S [P21/c] ((010) plane strained biaxially by +2%) was studied in r2SCAN+D4, where its computed direct gap E_g,dir equals 2.627 eV. NiPd2ZrSi4 [Pm] ((100) plane strained biaxially by +2.25%) was studied in r²SCAN, where its cell length a equals 5.500 Å, its unit-cell parameter b equals 3.790 Å, its lattice parameter c equals 5.934 Å, its crystallographic density D_x equals 6.522 g/cc, its average nearest-neighbour interatomic distance equals 2.417 Å and its min. Zr–1NN distance equals 2.694 Å.